Computed values

Q: What does DFT (r2SCAN) give for AgGaSe<sub>2</sub>O<sub>8</sub> (C2/m)?
A: The bulk modulus K is 51 GPa.

Q: What does PET-MAD-S 1.6 (machine-learned potential) give for a neutral vacant Nb site (Va<sub>Nb</sub>) (site 1 of 2) in TiNbN<sub>2</sub> (P2/m) (relative to the pure elements, supercell of 24 atoms)?
A: The E<sub>form</sub> is 1.0 eV.

Task: estimate the HSE06+D3(BJ) result for an I-for-Cl substitution (I<sub>Cl</sub>) (site 2 of 3) in TiN<sub>3</sub>Cl<sub>3</sub> (P-1) (substitution level 1/12).
Answer: substitutional energy 0.9 eV

Q: What does DFT (PBEsol) give for a neutral vacant Al site (Va<sub>Al</sub>) (4-fold site) in GaAlS<sub>3</sub> (P1) (relative to the pure elements, supercell of 30 atoms) (remark: doubtful: it relaxed to a cell whose proportions differ from the given one's by over 8%)?
A: The E<sub>form</sub> is 4.8 eV.